Computed values

AgCuSb2Se4 (space group C2/c) was studied in DFT-r2SCAN, where its formation energy per atom equals -0.2 eV/atom.

Within a photodiode's simulation (drift-diffusion, with HSE06's gap and AMSET on r2SCAN's bands), rhombohedral InYS₂ (space group #166) (wavelength: 355, thickness: 2000, diameter: 50, bias: 3, gap: HSE06, bands: semilocal) is found to have a photodiode 3 dB bandwidth of 1.64 GHz, a photodiode quantum efficiency (QE) at 355 nm of 100 %, an efficiency-bandwidth product of 1.64 GHz and a saturation current density J_sat of 224.3 A/cm².